DFT results

1. La2Rh in R-3m, #166: optB88-vdW enthalpy of formation -0.5 eV atom⁻¹
2. Zr4Mo in C2/m, #12: SOGGA average volume per atom 20 Å^3/atom
3. Ti4AgInN2 in P-6m2, #187: DFT-PBEsol elastic tensor component C33 270.5 GPa, elastic tensor component C44 57.46 GPa, Poisson's ratio (Voigt–Reuss–Hill average) 0.280, polycrystalline longitudinal elastic wave velocity vl 6.164 km/s, transverse sound velocity vt of the polycrystalline aggregate 3.408 km/s, θD from the mean sound velocity 473.5 K
4. Ca2CuO2I in R-3m, #166: DFT-PBEsol bulk modulus B 59 GPa
5. Au2ZnIn2Se4S in Cm, #8: DFT-r2SCAN Poisson's ratio (Voigt–Reuss–Hill average) 0.365, polycrystalline longitudinal elastic wave velocity vl 3.074 km/s, transverse sound velocity vt of the polycrystalline aggregate 1.417 km/s, θD from the mean sound velocity 160.5 K
6. tetragonal WO3 in P4/ncc, #130, -1.5% uniaxial strain parallel to [110]: DFT-HSE06 lowest optical phonon frequency at Γ (imaginary shown as negative) -146.2 cm⁻¹
7. Ti2ZnGe3 in Amm2, #38, biaxially strained by -2% in the (100) plane: DFT-r2SCAN cell length a 3.719 Å, b-axis lattice constant 3.598 Å, c 13.69 Å, mass density 6.871 g/cm3, mean distance to the closest neighbouring atom 2.604 Å, minimum first-shell coordination distance d_min of Ti 2.609 Å
8. Sn2GeSi5 in P3m1, +1.6% biaxial strain in the (0001) plane: HISS+SOC energy relative to the unstrained structure 7.141 meV atom⁻¹, average in-plane stress (σxx + σyy)/2 (tensile > 0) 2.969 GPa
9. WCu2In in P4/mmm, on the lattice of WIr2In: DFT-PBEsol DOS within ~0.2 eV of EF 0.419 states/eV per atom, Fermi velocity averaged over the Fermi surface 5.367 10⁵ m/s, direction-averaged Drude plasma frequency 5.332 eV, ωp (basal plane) 5.470 eV, unscreened plasma frequency along c 5.043 eV, product of resistivity and electron mean free path, averaged over directions 12.05 10⁻¹⁶ Ω m²
10. ZrIrAuAl in F-43m: DFT-PBEsol (remark: without LO-TO splitting) ω_max(Γ) 235 cm⁻¹
11. ordered Na0.5Li0.5CdI3 in Cm, #8: DFT-PBEsol enthalpy of formation -1.0 eV atom⁻¹
12. ordered Cs0.5Li0.5CuBr2 in I222, #23, +1% strain along the [100] axis, no transverse cell relaxation: DFT-HSE06 computed minimum direct band gap 4.274 eV